First-principles data

transition-state theory on HSE06-D3(BJ)//r²SCAN+rVV10 run on amorphous WO3 with 4.1 OH/nm² (model of the native oxide on W), Hf(NO3)4 adsorbed, 1.46 nm² cell, gas at 10 Pa (remark: not checked against measurements; one patch of a glass that a learned potential made) finished: log10 of the equilibrium fractional coverage of the molecular (non-dissociated) precursor state at 250 °C, ignoring its reactions = -2.7
r²SCAN with HSE06 band edges run on B4C (Cm, #8), point defect W(i) (remark: a lower state may be missing; a charge may not be stable) finished: lowest charge state that is stable = -3 e
optB86b-vdW run on van der Waals heterostructure of monolayer WS2 on polar monolayer Al2Se3 (α-In2Se3 structure), 2×2 on √3×√3 cells, rotated by 30°, the polar layer strained to fit, the polar layer's dipole away from WS2, which lies on its sixfold side (remark: not checked against measurements) finished: valence band maximum of WS2 relative to that of the polar layer = 0.494 eV, energy of the highest WS2 valence state with respect to the vacuum underneath the polar layer = -4.032 eV, CB offset of WS2 measured from the polar layer's CB edge = 0.933 eV, WS2 conduction band edge position versus the vacuum level outside the polar layer's bottom surface = -2.136 eV
harmonic transition-state theory on rev-vdW-DF2 run on dissociation of adsorbed H2O into adsorbed OH and H on O-covered, Si-terminated tetragonal MoSi2(112) (12.1 O nm⁻²), 1.24 nm² cell (remark: this method missed its lab check on clean surfaces' barriers; the surface itself rearranges; the layer has a lower arrangement that the search missed; may include a further rebuilding of the surface) finished: log10(k_f/s⁻¹) at 200 °C = 6.4, log10(k_f/s⁻¹) at 300 °C = 7.5, log10(k_f/s⁻¹) at 400 °C = 8.3